Calculated properties

gas-phase reaction RhH(PF3)4 → Rh(PF3)4 + H / r²SCAN+rVV10//PBE0-D3(BJ) (remark: not checked against measurements) / ΔrH(298 K) 309.7 kJ mol⁻¹
the gas-phase reaction TiBr3 → TiBr2 + Br / ωB97M-V//PBE0-D3(BJ) (remark: not checked against measurements; unsure, as CCSD(T) disagrees) / ΔrH(298 K) 342.2 kJ mol⁻¹
gas-phase oxidative addition MoCp2 + SiH2Cl2 → Mo(SiH2Cl)Cp2Cl / PW6B95-D3(BJ)//ωB97X-D3(BJ) (remark: the same calculation in ωB97M-V missed its lab check on transition metals' reaction enthalpies) / ΔrH(298 K) -146.1 kJ mol⁻¹
the gas-phase reaction InMe2(O2CH) → InHMe2 + CO2 / PBE0-D3(BJ) (remark: not checked against measurements) / ΔH_rxn at 298 K 112.3 kJ mol⁻¹ / entropy of reaction, ΔS_rxn (T = 298 K, P = 1 bar) 146 J/(mol K)
gas-phase reaction RuCp(dmpd) + H2 → RuCpH + Hdmpd, dmpd: 2,4-dimethylpentadienyl / PBE0-D3(BJ) (remark: not checked against measurements) / ΔH_rxn at 298 K 274.9 kJ mol⁻¹ / entropy of reaction, ΔS_rxn (T = 298 K, P = 1 bar) 106 J/(mol K)
the gas-phase ligand exchange AlH(CH3)2 + BH3 → AlH2(CH3) + BH2CH3 / PBE0-D3(BJ)//ωB97X-D3(BJ) (remark: not checked against measurements) / ΔrH(298 K) -14.4 kJ mol⁻¹
the gas-phase reaction RhF3 + NH3 → RhF2(NH2) + HF / PBE0-D3(BJ) (remark: not checked against measurements; a ground state's spin is unsure) / ΔH_rxn at 298 K -56.2 kJ mol⁻¹ / entropy of reaction, ΔS_rxn (T = 298 K, P = 1 bar) -5 J/(mol K)
the gas-phase reaction BiH2Ph → BiH + C6H6 / CCSD(T)//PBE0-D3(BJ) (remark: not checked against measurements; spin-orbit coupling is treated only roughly) / ΔH_rxn at 298 K -22.4 kJ mol⁻¹
gas-phase reaction InCl2(NiPr2) → InHCl2 + iPrN=CMe2 / r²SCAN-D4//PBE0-D3(BJ) (remark: not checked against measurements) / ΔH_rxn at 298 K 72.8 kJ mol⁻¹
gas-phase silylation Ti(N(CH3)2)2Cl2 + SiH4 → Ti(N(CH3)2)2(SiH3)Cl + HCl / ωB97M-V//ωB97X-D3(BJ) (remark: not checked against measurements) / ΔrH(298 K) 175.4 kJ mol⁻¹ / ΔG of reaction at 100 °C and 1 bar 172.2 kJ mol⁻¹ / ΔG of reaction at 200 °C and 1 bar 171.5 kJ mol⁻¹ / ΔG of reaction at 300 °C and 1 bar 170.6 kJ mol⁻¹ / ΔG of reaction at 400 °C and 1 bar 169.7 kJ mol⁻¹
gas-phase reaction WCl5 → WCl4 + Cl / rev-vdW-DF2//PBE0-D3(BJ) (remark: spin-orbit coupling is treated only roughly) / ΔrH(298 K) 302.4 kJ mol⁻¹
gas-phase reaction CH2CHNCH2 → CH2NH + C2H2 / rev-vdW-DF2//PBE0-D3(BJ) (remark: not checked against measurements) / ΔrH(298 K) 172.3 kJ mol⁻¹
gas-phase reaction CH3NCHC(CH2)OH → CH2NCHC(CH2)OH + H / rev-vdW-DF2//PBE0-D3(BJ) (remark: not checked against measurements) / ΔrH(298 K) 339.0 kJ mol⁻¹
gas-phase reaction HfCl4 + SiF(OH)(OSiH3)2 → Hf(OSiF(OSiH3)2)Cl3 + HCl, second reactant: a molecular model of a silanol beside a fluoride; surface modeled: silica / ωB97M-V//ωB97X-D3(BJ) (remark: not checked against measurements) / ΔrH(298 K) -13.5 kJ mol⁻¹ / ΔG of reaction at 100 °C and 1 bar 6.1 kJ mol⁻¹ / ΔG of reaction at 200 °C and 1 bar 11.6 kJ mol⁻¹ / ΔG of reaction at 300 °C and 1 bar 17.0 kJ mol⁻¹ / ΔG of reaction at 400 °C and 1 bar 22.4 kJ mol⁻¹
gas-phase reaction SiBr3N(CH3)2 → SiBr3NCH3 + CH3 / ωB97M-V//PBE0-D3(BJ) / ΔrH(298 K) 363.6 kJ mol⁻¹
the gas-phase reaction Al(CH3CH(CH2)CH3)2(EtCp) → Al(CH3CH(CH2)CH3)(EtCp)(CH3) + CH3CHCH2 / r²SCAN+rVV10//PBE0-D3(BJ) (remark: not checked against measurements) / ΔrH(298 K) 83.2 kJ mol⁻¹
gas-phase reaction Al(CH3CH(CH2)CH3)2(iPr-amd) → Al(CH3CH(CH2)CH3)2 + iPr-amd, iPr-amd: N,N'-diisopropylacetamidinate / r²SCAN-D4//PBE0-D3(BJ) (remark: not checked against measurements) / ΔrH(298 K) 488.0 kJ mol⁻¹
the gas-phase reaction AlH2Cp → AlHCp + H / r²SCAN-D4//PBE0-D3(BJ) (remark: not checked against measurements) / ΔrH(298 K) 315.3 kJ mol⁻¹
gas-phase protolysis Si(CH3)3(N(CH3)2) + HI → SiI(CH3)3 + HN(CH3)2 / PBE0-D3(BJ)//ωB97X-D3(BJ) / ΔrH(298 K) -47.0 kJ mol⁻¹
vapor-phase oxidative addition (OA) step Rh(CH2CHCH2)(CO)2 + HCl → RhH(CH2CHCH2)Cl(CO)2 / PW6B95-D3(BJ)//ωB97X-D3(BJ) (remark: the same calculation in ωB97M-V missed its lab check on transition metals' reaction enthalpies; the path may end in a higher isomer of the product) / ΔrH(298 K) -14.7 kJ mol⁻¹
the gas-phase reaction InMe2Cl + H2O → InMe2(OH) + HCl / ωB97M-V//PBE0-D3(BJ) (remark: not checked against measurements) / ΔH_rxn at 298 K 93.9 kJ mol⁻¹ / G(products) − G(reactants) at 298 K and 1 bar 94 kJ mol⁻¹ / G(products) − G(reactants) at 500 K and 1 bar 93 kJ mol⁻¹ / G(products) − G(reactants) at 700 K and 1 bar 92 kJ mol⁻¹
gas-phase reaction Cu(iPr-amd) → Cu + iPr-amd, iPr-amd: N,N'-diisopropylacetamidinate / optB88-vdW//PBE0-D3(BJ) (remark: not checked against measurements) / ΔrH(298 K) 248.7 kJ mol⁻¹
gas-phase reaction MoH2Cp2 → MoCp2 + H2 / r²SCAN+rVV10//PBE0-D3(BJ) (remark: not checked against measurements) / ΔrH(298 K) 115.9 kJ mol⁻¹
the gas-phase reaction Ba(OiPr)2 → Ba(OH)(OiPr) + propene / CCSD(T)//PBE0-D3(BJ) (remark: not checked against measurements) / ΔH_rxn at 298 K 60.0 kJ mol⁻¹